When tetragonal RbScO2 (rubidium scandium oxide) (P4/nmm, No. 129) (P = 3 GPa) is calculated with DFT (LDA) (remark: doubtful: it includes the strain energy of another functional's geometry), the ΔH relative to P63/mmc is 95.39 meV per atom.

When hexagonal KBrF2 (P6_3/mmc, No. 194) is calculated with r²SCAN+D3(BJ), the frequency of the lowest Γ-point optical mode (negative values denote imaginary frequencies) is -27.86 cm⁻¹, the mean electronic dielectric constant ε∞ is 2.178, the direction-averaged n(0) is 1.476 and the optical anisotropy Δn (ne − no) is 0.223.

We ran hybrid DFT (HSE06) on tetragonal Ta-Ni-Ga compound TaNiGa (I4mm, No. 107) and found that its density of states within about 0.2 eV of the Fermi energy is 0.372 states/eV per atom, its mean Fermi velocity ⟨vF⟩ is 6.560 10⁵ m/s, its modulus of rigidity (Hill average) is 81.49 GPa, its E_Hill is 214.1 GPa, its elastic stiffness constant C11 is 282.1 GPa and its elastic stiffness constant C12 is 139.5 GPa.

When tetragonal Nb-Ru-Cu compound Nb2RuCu (P4/mmm, No. 123) is calculated with hybrid DFT (HSE06), the average volume per atom is 15.0 Å3/atom.